Computed values

F at the bcc Mo Σ9 (114)[1-10] symmetric tilt GB, solute in its most stable interstitial site, area per solute 0.84 nm²
functional: DFT-r2SCAN
remark: this method missed its lab check
segregation energy relative to a substitutional site in bulk Mo (negative = favorable segregation): -2.78 eV